First-principles data

Task: estimate the r²SCAN result for Ge4Si3C(11-20) (P3m1) (9.4-Å-thick slab).
Answer: ionisation energy 4.7 eV

Task: estimate the r2SCAN+rVV10 result for ordered Sc0.8In0.2N(001) (I4/m) (4.5-Å-thick slab).
Answer: ionisation energy 4.0 eV

Task: estimate the GGA-PBEsol result for KMgAs(11-20) (P6_3mc) (8.9-Å-thick slab).
Answer: ionisation energy 2.7 eV

Task: estimate the r²SCAN result for SnPbSTe(11-20) (R3m) (4.4-Å-thick slab).
Answer: ionisation energy 4.8 eV